1. amorphous InGaZnO4 quenched at 270 K/ps, O atom (neighbours Ga at 1.86 Å (which has 4 O), Zn at 2.05 Å (4 O), In at 2.18 Å (6 O), In at 2.36 Å (6 O); 2.58 Å from the defect) at an O vacancy (charge 0; the missing O was bonded to 1 In, 2 Ga and 1 Zn; nearest metals In at 1.2 Å, Ga at 1.7 Å, Ga at 2.3 Å, Zn at 2.6 Å and In at 3.6 Å): LAK on r²SCAN geometries (remark: such values missed their lab check; a learned potential made the glass) NQCC C_Q for ¹⁷O 1.79 MHz, EFG asymmetry parameter η 0.59